Simulation summary

| formula | system | theory | remark | vertical transition energy for radiative electron capture, initial charge state -1 [eV] |
|---|---|---|---|---|
| monoclinic HfO₂ | strontium substituting for hafnium, μ_tot(q = -1) = 1 μB, μ_tot(q = -2) = 0 μB | DFT (r2SCAN) | one charge is never the lowest (negative U); such energies were too low in their lab check | 2.74 |